Simulation summary

freestanding HfO2 membrane with (011) faces and 8 cation layers, derived from the polar oIII polymorph (Pca2_1), without surface passivation, polar axis along [001]; r2SCAN on r2SCAN+rVV10 geometries (remark: not checked against measurements; includes the effect of the field from its faces' net charge; it may have no barrier to the lower form; only metastable); surface excess energy per unit area relative to the parent crystal, averaged over both sides 1.888 J m-2; ΔE_tot w.r.t. the bulk P21/c phase 608.7 meV per cation
freestanding Hf0.5Zr0.5O2 membrane with (111) faces and 10 cation layers, derived from the polar oIII polymorph (Pca2_1), polar axis along c, alternating Hf and Zr planes, clean surfaces; PBEsol on r2SCAN+rVV10 geometries (remark: not checked against measurements; includes the effect of the field from its faces' net charge); surface excess energy per unit area relative to the parent crystal, averaged over both sides 1.498 J m-2; ΔE_tot w.r.t. the bulk P21/c phase 267.4 meV per cation
unsupported w-GaN(0001) film (P6_3mc, 6 cation layers), 2×2 supercell, 4 F⁻ adsorbed on the positive surface and as many H⁺ on the negative surface per 35 Å² cell; r2SCAN on r2SCAN+rVV10 geometries (remark: not checked against measurements; the relaxation didn't fully converge; unsure, as the film's gap is nearly or fully closed in r2SCAN+rVV10; includes the effect of the field from its faces' net charge); surface excess energy per unit area relative to the parent crystal and gaseous HF at 0 K, averaged over both sides 0.197 J m-2; total energy referenced to the bulk P63mc wurtzite crystal and isolated HF molecules (T = 0 K) 36.0 meV per cation; HF adsorption energy per pair of charges placed on the faces, relative to the clean slab (negative if exothermic) -3.398 eV
free-standing (111) slab of cubic (Fm-3m) ZrO2 with 5 cation layers, 2 × (O → 2 F) per face per cell, cell area 45 Å²; r2SCAN on r2SCAN+rVV10 geometries (remark: not checked against measurements; the film left that phase as it relaxed, and what it became depends on the search); surface excess energy per unit area, averaged over the top and bottom surfaces and referenced to the crystal and free HF and H2O at 0 K -0.703 J m-2; total energy referenced to the monoclinic (P21/c) bulk crystal and isolated HF and H2O at T = 0 K -28.4 meV per cation; absolute electrostatic potential energy difference between the vacuum regions on either side of the slab 0.00 eV